Simulation summary

When monoclinic Ca2AgZn (P21/m) is calculated with DFT-r2SCAN, the DOS at EF is 0.65 per eV per atom.
We ran DFT-r2SCAN on Ca3Y3Sn4 (Amm2) and found that its DOS at EF is 0.51 per eV per atom.